DFT results

PBE predicts that the (100) surface of PtNiSi2 in Pmn21 (7.0 Å film) has a mean distance to the closest neighbouring atom of 2.321 angstrom, a vertical distance between the film's topmost and bottommost nuclei of 5.237 angstrom and a minimum interatomic distance of 2.245 angstrom.
PBE gives the (11-20) surface plane of CoPdNi in P3m1 (5.3 Å film) a mean distance to the closest neighbouring atom of 2.419 angstrom, a vertical distance between the film's topmost and bottommost nuclei of 4.201 angstrom and a minimum interatomic distance of 2.343 angstrom.